Calculated properties

When Hf1 Ni2 Si2 in I4/mmm (+1% biaxial strain in the (100) plane) is calculated with PET-MAD-S 1.6 (machine-learned potential), the E(ε) − E(0) is 2.280 meV atom⁻¹ and the mean in-plane normal stress in the tension-positive convention is 2.631 GPa.
We ran LDA on 4H-ZnS (+1.2% biaxial strain in the (0001) plane) and found that its E(ε) − E(0) is 2.750 meV atom⁻¹ and its mean in-plane normal stress in the tension-positive convention is 1.902 GPa.
When Co5 Ni1 in P2/m (+1.5% biaxial strain in the (001) plane, other dimensions held) is calculated with EAM (force field), the E(ε) − E(0) is 7.820 meV atom⁻¹ and the mean in-plane normal stress in the tension-positive convention is 7.176 GPa.
When anatase TiO$_2$ (-1.5% biaxial strain in the (001) plane) is calculated with GGA-PBEsol, the E(ε) − E(0) is 4.514 meV atom⁻¹ and the mean in-plane normal stress in the tension-positive convention is -4.086 GPa.
When Ge1 In6 N8 Zn1 in P3m1 (+3.38% shear strain between [1-100] and [0001]) is calculated with SevenNet-0 (machine-learned potential), the E(ε) − E(0) is 2.472 meV atom⁻¹ and the shear stress σ$_s$ is 1.563 GPa.
When MgZn3Te4 in Amm2 (-0.75% biaxial strain in the (001) plane) is calculated with r²SCAN, the E(ε) − E(0) is 0.660 meV atom⁻¹ and the mean in-plane normal stress in the tension-positive convention is -0.447 GPa.
When α-cristobalite SiO$_2$ in P4$_1$2$_1$2 (-1.5% biaxial strain in the (001) plane) is calculated with non-SCC DFTB (tight binding), the E(ε) − E(0) is 1.353 meV atom⁻¹ and the mean in-plane normal stress in the tension-positive convention is -1.097 GPa.
When Li2BiAsF12 in P-1 (+0.5% uniaxial strain along [001]) is calculated with SevenNet-l3i5 (machine-learned potential), the E(ε) − E(0) is 0.025 meV atom⁻¹ and the uniaxial stress (+ tensile, − compressive) is 0.117 GPa.
We ran MACE-MPA-0 (machine-learned potential) on Fe6 Ga4 Li1 in R$\bar{3}$m (-3% biaxial strain in the (0001) plane) and found that its E(ε) − E(0) is 23.07 meV atom⁻¹ and its mean in-plane normal stress in the tension-positive convention is -10.11 GPa.
When a freestanding sheet of Cl8 Cu1 Mg3 (+1.6% biaxial strain in its plane) is calculated with SevenNet-l3i5 (machine-learned potential), the E(ε) − E(0) is 2.628 meV atom⁻¹ and the mean in-plane 2D stress (positive = tensile) is 0.665 N/m.
When In5AlN6 in P3m1 (-0.75% biaxial strain in the (0001) plane) is calculated with PBEsol+D3, the E(ε) − E(0) is 1.300 meV atom⁻¹ and the mean in-plane normal stress in the tension-positive convention is -1.856 GPa.
When O5 Si1 Zn3 in P4/nmm (+0.5% biaxial strain in the (001) plane) is calculated with PET-OMAD-S (machine-learned potential), the E(ε) − E(0) is 0.323 meV atom⁻¹ and the mean in-plane normal stress in the tension-positive convention is 0.976 GPa.
When Al2 Bi1 O6 Sc1 in R3 (-0.8% uniaxial strain along [1-100]) is calculated with PET-MAD-S 1.6+D3(BJ) (machine-learned potential), the E(ε) − E(0) is 0.580 meV atom⁻¹ and the uniaxial stress (+ tensile, − compressive) is -2.344 GPa.
When Bi1 S1 Sb1 Te2 in R3m (+2% biaxial strain in the (0001) plane) is calculated with PET-MAD-S 1.6+D3(BJ) (machine-learned potential), the E(ε) − E(0) is 5.506 meV atom⁻¹ and the mean in-plane normal stress in the tension-positive convention is 1.373 GPa.
We ran GFN1-xTB (tight binding) on a sheet of PbSe (-2% biaxial strain in its plane) and found that its E(ε) − E(0) is 10.57 meV atom⁻¹ and its mean in-plane 2D stress (positive = tensile) is -2.072 N/m.
When Co1 Mn1 Pd1 Pt1 in Pmmm (-2.4% uniaxial strain along [010], other dimensions held) is calculated with MACE-MPA-0 (machine-learned potential), the E(ε) − E(0) is 6.578 meV atom⁻¹ and the uniaxial stress (+ tensile, − compressive) is -6.321 GPa.